According to RPBE ΔSCF on r²SCAN+rVV10 geometries, an N atom (in C6H18N3Ti; bonded to 2 C and Ti, and to Cu of the surface) of the adsorbed product of the step Ti(NMe2)4 → Ti(NMe2)3* + NMe2* on clean Cu(100) (coverage 0.99 per nm²) (remark: its lab check passed, but had no case like this; the product may have lower forms) has a N 1s binding energy (referenced to the Fermi level, calibrated to one measured line) of 398.52 eV.

At the PBE0-D3(BJ)/SMD//B3LYP-D4 with no outer waters level, the aqueous conversion of [CeF3(OH)(H2O)2]⁻ (roughly octahedral, doublet) to [CeF3(OH)(H2O)]⁻ (trigonal bipyramidal, doublet) (balanced by liquid water) (remark: not checked against measurements) shows a change in standard Gibbs free energy at 25 °C of -5.6 kJ/mol.

According to hybrid DFT (HSE06), P-for-Si substitution near the HfO2/Si(001) interface (8.5 Å into the Si from interface 1, the upper (001) face of Si against HfO2) (remark: one site in one model; shallow levels aren't counted) has an equilibrium charge state for any Fermi level position in the Si gap of 1 e.

At the r²SCAN+rVV10 level, a ferroelectric Pca2_1 Hf0.5Zr0.5O2(001) film sandwiched between Ta-terminated TaC(111) electrodes under short-circuit conditions (8 cation planes thick, ordered alloy, rock-salt TaC strained to fit the film, abrupt single-domain model, polarization counted from cubic fluorite) (remark: not checked against measurements) shows an out-of-plane electric field Ez inside the film (negative if antiparallel to P) of 4.3 MV/cm.

At the r²SCAN+rVV10 level, zinc and silicon co-doped GaN, hexagonal BN-like polymorph with planarity enforced, 8.33% and 8.33% of cation sites respectively (clamped to the wurtzite phase's (0001) plane at +2% biaxial strain, one quasi-random Ga40Zn4Si4N48 cell) (remark: not checked against measurements) shows a total energy difference with respect to the wurtzite-phase film of 459.7 meV per formula unit.

According to hybrid DFT (HSE06), a Mn dopant on a Si site (Mn(Si)) in zinc-blende Si0.5Ge0.5 (an ordered alloy, charge +1, spin 1, about Td symmetry, nucleus: Ge with 3 Si at 2.39 Å and 1 Mn at 2.51 Å, 2.51 Å from the atom with the most spin, mean of 4 alike) (remark: may be spin-contaminated; the isotropic part lacks core polarization) has an isotropic hyperfine coupling A_iso of the ⁷³Ge nucleus of 17.9 MHz and an anisotropic ⁷³Ge hyperfine coupling constant b (A∥ = a + 2b) of 6.51 MHz.

At the PBE0-D3(BJ)/SMD//B3LYP-D4 level, aqueous HF-assisted peracetic acid oxidation of the Si-Si bond of SiH(SiH3)(OH)-SiH3, a cluster model for silicon (3 further explicit waters, etchant at 1 mol/L, its parts already together, multistep oxidation) (remark: this method missed its lab check) shows a G(reactant complex) − G(separated reactants) at 25 °C of 11.5 kJ/mol, a ΔG‡(TS1) vs. separated reactants (Si–O formation + H transfer, 25 °C) of 55.3 kJ/mol, a free energy of the adduct intermediate relative to the isolated reactants at 25 °C of 52.9 kJ/mol, a relative Gibbs energy of TS2 at 25 °C (forming Si-O, breaking Si-Si and O-O, transferring H, separated reactants = 0) of 71.4 kJ/mol and a free energy of the product complex with respect to the isolated reactants at 25 °C of -493.9 kJ/mol.

According to r²SCAN on HSE06 geometries, a Ge–vacancy defect pair (Ge(La)–V(La)) in hexagonal lanthanum(III) oxide (space group No. 164) (charge -1, spin 1/2, about C1 symmetry, nucleus: La with 7 O at 2.33 to 2.73 Å, 2.59 Å from the atom with the most spin) (remark: this charge is never the stable one; the isotropic part lacks core polarization) has an isotropic part of the ¹³⁹La hyperfine tensor of 12.5 MHz and an anisotropic HF constant b of ¹³⁹La (defined by A∥ = a + 2b) of 25.8 MHz.

According to r²SCAN+rVV10, 0.8 O per nm² adsorbed on fully Cl-capped Ge(111) (one Cl on every topmost Ge) (1.25 nm² cell) (remark: a rebuilt layer, which a real surface needn't reach; this method missed its lab check on level shifts) has an E_VBM − E_vac for the upper half of the slab of -6.22 eV and a lowest empty level of the top half of the slab, measured from vacuum of -5.43 eV.

At the r²SCAN on HSE06 geometries level, a F–Si defect pair (F(O)–Si(Hf)) in hafnium orthosilicate (space group No. 141) (charge 0, spin 1/2, about C1 symmetry, nucleus: O with 1 Si at 1.61 Å and 1 Hf at 2.04 Å, 2.49 Å from the atom with the most spin) shows an electric quadrupole interaction constant eQV_zz/h of O-17 of -3.05 MHz and a Voronoi spin population of the atom of 0.041 electrons.

At the r²SCAN on HSE06 geometries level, a C interstitial defect (C(i)) in beta-gallia (charge +1, spin 1/2, about C1 symmetry, nucleus: Ga with 6 O at 1.93 to 2.08 Å, 3.2 Å from the atom with the most spin) (remark: this charge is never the stable one) shows a nuclear quadrupole coupling constant (NQCC) of gallium-69 of 18.4 MHz and a Voronoi spin population of the atom of 0.014 electrons.

At the TASK on r²SCAN geometries level, H-doped α-Ga2O3 (space group R-3c), 1.04% H on the O sublattice, 6.5×10²⁰ cm⁻³ (periodic array of neutral dopants, at the undoped r2SCAN lattice, no spin-orbit coupling) (remark: not checked against measurements) shows an EV(doped) − EV(undoped) with the host cores aligned of -0.017 eV, a spectral weight retained by the valence band edge of 96 %, a H-projected weight of the valence-band edge of 0.0 %, a host-core-aligned shift of the conduction band minimum (CBM) with doping of 0.049 eV, an unfolded spectral weight of the conduction band minimum of 97 % and a H character of the CBM of 0.6 %.

At the r²SCAN+rVV10//rev-vdW-DF2 level, I adatom on the Ru(0001) surface with an initial Cl areal density of 5.9 nm⁻² (1.02 nm² cell) (remark: the same calculation in rev-vdW-DF2 missed its lab check on clean surfaces) shows an adsorption energy E_ads (negative = bound) of -3.15 eV and an adsorption energy relative to that on the clean surface (positive = destabilized) of 0.76 eV.

According to BEEF-vdW + harmonic transition-state theory on rescaled rev-vdW-DF2 geometries and vibrations, inward diffusion of F at the Al-terminated NiAl(100) surface (the most weakly bound atom of an adsorbed layer of 10.6 F atoms/nm² (7 per cell), with the others left on the surface, from its most stable site on the surface to that up to 2.15 Å deep) (remark: not checked against measurements; metastable, as a structure with a displaced host atom lies lower; a lower minimum on the outer side makes the barrier from there higher; rough, as the saddle is mainly a motion of other atoms; the saddle leads to a state with a displaced host atom) has a log₁₀(k/s⁻¹) at 200 °C of -8.7, a log₁₀(k/s⁻¹) at 300 °C of -5.1 and a log₁₀(k/s⁻¹) at 400 °C of -2.6.

According to ωB97M-V/SMD//B3LYP-D4 with no outer waters, the [Co(C6H5N3)(OH)(H2O)4]2+ cation in aqueous media (octahedral, singlet, ligand bound by 1 ring N, protonated at ring N; ligand, in any protonation state: benzotriazole) has a Co-N(ring) bond order (Wiberg) of 0.43, a cobalt–hydroxo Wiberg bond order (WBO) of 0.61, a lowest Co–OH2 Wiberg bond index of 0.24 and a max Wiberg BO for Co–aqua bonds of 0.34.

At the r²SCAN-D4//ωB97X-D3(BJ) level, the gas-phase silylation Mo(CH2CHCH2)Cp(CO)2 + SiHCl3 → Mo(SiCl3)Cp(CO)2 + CH3CHCH2 (remark: not checked against measurements; DFT didn't confirm the whole path; part of the path wasn't followed, so the barrier may be higher) shows an enthalpy barrier at 298 K for the singlet channel relative to the free reactants of 85.4 kJ/mol.

According to LAK on r²SCAN geometries, an O atom (bonded to 2 Ga and 1 Zn at 1.82 to 1.99 Å) in amorphous 1:3:2 indium-gallium-zinc oxide (defect-free, quenched sample 6) (remark: such values missed their lab check; a learned potential made the glass) has a ¹⁷O quadrupole coupling constant (C_Q) of -4.31 MHz.

At the PBEsol on r²SCAN geometries level, Si diffusion by exchange with a vacancy in platinum dialuminide (space group No. 225) (on Al's site, paired with a vacancy of Al) (remark: the same calculation in r2SCAN missed its lab check) shows an activation energy for diffusion with a frozen-in vacancy concentration of 1.31 eV.

According to transition-state theory with Eckart tunneling on PBE0-D3(BJ)//ωB97X-D3(BJ) (ωB97X-V for some structures), the gas-phase protolysis MoHCp(CO)3 + CH3OH → MoH(CH3O)(CO)3 + CpH (remark: the same calculation in ωB97M-V missed its lab check on rates) has a common logarithm of the high-pressure limiting rate coefficient in cm³ molecule⁻¹ s⁻¹ at 100 °C of -33.5, a common logarithm of the high-pressure limiting rate coefficient in cm³ molecule⁻¹ s⁻¹ at 200 °C of -29.4, a common logarithm of the high-pressure limiting rate coefficient in cm³ molecule⁻¹ s⁻¹ at 300 °C of -26.7 and a common logarithm of the high-pressure limiting rate coefficient in cm³ molecule⁻¹ s⁻¹ at 400 °C of -24.8.

At the HISS level, an O-vacancy defect close to the Al2O3 (amorphous)/ZnO(11-20) heterointerface (1.3 Å into the amorphous Al2O3 from interface 2, at a site bonded to 2 Al + 1 Zn) (remark: one site in one model; one charge is only metastable; a lower structure may be missing; the same calculation in HSE06 missed its lab check) shows a Fermi level position above the ZnO VBM where the stable charge state changes between +2 and 0 of 4.18 eV.

According to RPBE on r²SCAN geometries, a Ta dopant on a Ni site (Ta(Ni)) in dinickel silicide (space group No. 62) (the lowest of the inequivalent sites, rich limits set by the pure elements or spontaneous vacancies, ignoring other compounds) (remark: not checked against measurements) has a solution energy of Ta under Ni-rich conditions, relative to bulk Ta of 0.98 eV and a solution energy of Ta under Si-rich conditions, relative to bulk Ta of 0.21 eV.

At the DD-r²SCAN level, a F–Sn defect pair (F(O)–Sn(Si)) in alpha-quartz silicon dioxide (space group No. 154) (net spin 0 μB at charge +1 and 1 μB at charge 0, in a metastable form at charge +1) (remark: it has rearranged away from the named sites; one vibration describes it poorly; such values missed their lab check) shows a SHR in charge state +1, from the geometry of charge state 0 of 99, an effective vibrational energy ħΩ of the charge +1 state along the +1/0 configuration coordinate of 19 meV, a SHR in charge state 0, from the geometry of charge state +1 of 130, an effective vibrational energy ħΩ of the charge 0 state along the +1/0 configuration coordinate of 17 meV, a PL band width W(0 K) for electron capture by the +1 state of 0.57 eV and a PL FWHM (0 K, hole capture, initial charge 0) of 0.55 eV.

At the RPBE level, a lone Cu adatom on the Ni-alloyed Ta(110) surface, with Ni in 25% of top-layer sites (remark: not checked against measurements; the added element's arrangement is assumed) shows an energy barrier for the exchange mechanism with a surface atom of 0.761 eV.

According to LAK on r²SCAN geometries, an O atom (bonded to 4 Zn; 2.60 Å from the defect) at interstitial H (charge -1; as H on metal; nearest metals Zn at 1.7 Å, Ga at 1.9 Å, Zn at 2.1 Å, Ga at 2.4 Å and Zn at 2.9 Å) in amorphous 1:3:6 indium-gallium-zinc oxide (remark: such values missed their lab check; a learned potential made the glass; usually not the lowest form at this charge) has a ¹⁷O quadrupole coupling constant (C_Q) of 1.36 MHz.